First-principles data

RPBE//rev-vdW-DF2 run on surface decomposition of HCO* to CH* + O* on the Al termination of Al3Ta(110) (remark: not checked against measurements) finished: reaction energy (each species adsorbed separately) = -1.54 eV
r2SCAN+rVV10//rev-vdW-DF2 run on Rh(CH3)(CO)2(ads) → Rh(CO)2(ads) + CH3(ads) on Rh(111) (remark: this method puts whole depositions too far uphill; the slab's lower magnetic state isn't used) finished: reaction energy (each species adsorbed separately) = -0.19 eV
optB88-vdW//rev-vdW-DF2 run on MoO(OH)I2* → MoO2I2* + H* on Mo(111) (remark: this method puts whole depositions too far uphill; a bond is so stretched that an adsorbate may be little more than its pieces) finished: reaction energy (each species adsorbed separately) = -0.71 eV
RPBE//rev-vdW-DF2 run on surface decomposition of CH3N* to CH2N* + H* on the Al termination of Al3Ti(110) (remark: not checked against measurements) finished: reaction energy (each species adsorbed separately) = 0.72 eV
HSE06-D3(BJ)//r2SCAN+rVV10 run on a-SiO2 with an OH site density of 4.1 sites/nm², reaction [C4H9O3P]H* + HfCp(NMe2)3 → [C4H9O3P]Hf(C5H5)(NMe2)2* + HNMe2 (HfCp(NMe2)3 = (cyclopentadienyl)tris(dimethylamido)hafnium) at a full inhibitor layer of butylphosphonic acid (bound by BuPO3H2 + OH* → PC4H10O3* + H2O; 3.4 per nm²), 1.45 nm² supercell (remark: not checked against measurements; one patch of a glass that a learned potential made; the slab has a lower form) finished: reaction energy (from the separated reactants to the adsorbed products) = -1.91 eV, reaction energy (from the separated reactants to the separated products) = -1.54 eV
rev-vdW-DF2//r2SCAN+rVV10 run on amorphous TiO2 with 4.1 OH per nm², reaction O-[C3H9Si]* + Ru(EtCp)2 → O-Ru(EtCp)* + [C3H9Si]EtCp (Ru(EtCp)2 = bis(ethylcyclopentadienyl)ruthenium) at a full inhibitor layer of (dimethylamino)trimethylsilane (bound by SiMe3(NMe2) + H* → SiC3H9* + C2H7N; 3.4 per nm²), 1.46 nm² cell (remark: not checked against measurements; one patch of a glass that a learned potential made) finished: reaction energy (from the separated reactants to the adsorbed products) = 2.58 eV, reaction energy (from the separated reactants to the separated products) = 3.42 eV
optB88-vdW//r2SCAN+rVV10 run on clean Cu(111) surface, reaction [C4H9S]* + Hf(OiPr)4 → OiPr* + [C4H9S]Hf(OiPr)3 (Hf(OiPr)4 = tetraisopropoxohafnium) at a full inhibitor layer of butanethiol (bound by BuSH → C4H9S* + ½ H2; 6.1 per nm²), less one molecule per cell,, 1.48 nm² supercell (remark: not checked against measurements; a surface atom is drawn up, over an unknown barrier; the separated products may be too high) finished: reaction energy (from the separated reactants to the separated products) = 1.85 eV
rev-vdW-DF2 run on CH3N(C)CH2* → CH3N(C)CH* + H* on W(110) (remark: not checked against measurements) finished: reaction energy (each species adsorbed separately) = -0.45 eV
r2SCAN+rVV10 run on amorphous Si3N4 with 4.3 NH2 and 4.3 NH per nm², reaction [C2H2N3]* + HfCl4 → Cl* + [C2H2N3]HfCl3 at a full inhibitor layer of 1,2,4-triazole (bound by triazole + NH2* → C2H2N3* + NH3; 3.4 per nm²), less one molecule per cell,, 1.16 nm² cell (remark: not checked against measurements; its edge-sharing tetrahedra may be unusually reactive; one patch of a glass that a learned potential made; the slab has a lower form) finished: reaction energy (from the separated reactants to the adsorbed products) = -0.65 eV, reaction energy (from the separated reactants to the separated products) = 0.14 eV
RPBE//r2SCAN+rVV10 run on clean Pt(111) surface, reaction SiMe2(NMe2)2 → C6H17N2Si* + H* (by C-H scission; SiMe2(NMe2)2 = bis(dimethylamino)dimethylsilane), 1.07 nm² supercell (remark: not checked against measurements; its electronic state is in doubt) finished: reaction energy (from the separated reactants to the adsorbed products) = 0.86 eV
optB88-vdW//rev-vdW-DF2 run on the reaction C2H6* → C2H5* + H* on Si-terminated tetragonal MoSi2(112) (remark: not checked against measurements) finished: reaction energy (each species adsorbed separately) = -0.78 eV
r2SCAN+rVV10//rev-vdW-DF2 run on the reaction NBN* → BN* + N* on Ru(0001) (remark: not checked against measurements) finished: reaction energy (each species adsorbed separately) = -0.48 eV
rev-vdW-DF2 run on surface reaction Al(N(CH3)2)Cl2(ads) → AlCl2(ads) + N(CH3)2(ads) on IrAl(110), Al/Ir-terminated (remark: this method puts whole depositions too far uphill) finished: reaction energy (each species adsorbed separately) = 0.39 eV
optB88-vdW//rev-vdW-DF2 run on reaction Ti(CH3CH(CH3)O)* → Ti(CH3C(CH3)O)* + H* on Si-terminated C49-TiSi2(021) (axes a < c < b) (remark: this method puts whole depositions too far uphill) finished: reaction energy (each species adsorbed separately) = 0.31 eV
r2SCAN+rVV10//rev-vdW-DF2 run on reaction CH3N(CH)CCHN(CH2)CH2(a) → CH3N(C)CCHN(CH2)CH2(a) + H(a) on δ-Ni2Si(100), Ni termination, b < a < c axis convention (remark: not checked against measurements) finished: reaction energy (each species adsorbed separately) = 0.46 eV
r2SCAN+rVV10//rev-vdW-DF2 run on surface reaction HCO_ads → CH_ads + O_ads on TiN(100), N/Ti termination (remark: not checked against measurements) finished: reaction energy (each species adsorbed separately) = -0.27 eV
optB88-vdW//rev-vdW-DF2 run on MoOBr3* decomposition to MoOBr2* + Br* over Mo/N-terminated β-Mo2N(001) (remark: this method puts whole depositions too far uphill) finished: reaction energy (each species adsorbed separately) = 0.13 eV
rev-vdW-DF2 run on surface decomposition of CoI2* to CoI* + I* on the Si termination of CoSi2(111) (remark: this method puts whole depositions too far uphill) finished: reaction energy (each species adsorbed separately) = -0.04 eV
r2SCAN+rVV10 run on a-HfO2 with an OH site density of 6.7 sites/nm², reaction O-H* + HfCp(NMe2)3 → O-Hf(NMe2)3* + CpH (HfCp(NMe2)3 = (cyclopentadienyl)tris(dimethylamido)hafnium), 1.19 nm² supercell (remark: not checked against measurements; one patch of a glass that a learned potential made) finished: reaction energy (from the separated reactants to the separated products, with the surface annealed) = -0.73 eV
RPBE//rev-vdW-DF2 run on reaction Al(Me-amd)(C2H5)2* → Al(Me-amd)(C2H5)* + C2H5* on Al-terminated θ-CuAl2(001), Me-amd: N,N'-dimethylacetamidinate (remark: this method puts whole depositions too far uphill) finished: reaction energy (each species adsorbed separately) = -0.45 eV
r2SCAN+rVV10 run on amorphous SiO2 with one OH group to six Si (modelled as Si36O75H6), reaction Si-OH + H2 → Si-H + H2O of one molecule with one Si-OH bond, at one 1.62 Å bond picked as typical, with the attacked Si bonded to 4 O, and the leaving O to 1 H and 1 Si at an angle of 124° to the bond (remark: this method missed its lab check on reaction energies; the glass is a bond-switching model) finished: reaction energy (from the free gas and the empty glass, with the by-product removed to the gas, negative if favourable) = 1.21 eV
ωB97M-V//r2SCAN+rVV10 run on a-Al2O3 with an OH site density of 7.2 sites/nm², reaction SiMe3(OMe) → SiMe3* + OMe* (SiMe3(OMe) = methoxytrimethylsilane), 1.11 nm² supercell (remark: not checked against measurements; one patch of a glass that a learned potential made; the product is barely a minimum; the slab has a lower form) finished: reaction energy (from the separated reactants to the adsorbed products) = -0.13 eV
HSE06-D3(BJ)//r2SCAN+rVV10 with a ωB97M-V cluster correction run on mono-H-terminated Si(100)-(2×1) (one H bonded to each dimer atom), etch step (*Si)SiH3 + *Si-H → *Si-*Si + SiH4(g), where the two that stay were already bonded before the step (SiH4 leaving, with a neighbour's H; once the site has reacted with 2 H2), 1.18 nm² surface cell (remark: not checked against measurements) finished: reaction energy (to the adsorbed products, before desorption) = 1.71 eV
optB88-vdW//rev-vdW-DF2 run on surface decomposition of SiClF* to SiCl* + F* on the Si termination of NiSi2(111) (remark: not checked against measurements) finished: reaction energy (each species adsorbed separately) = -0.14 eV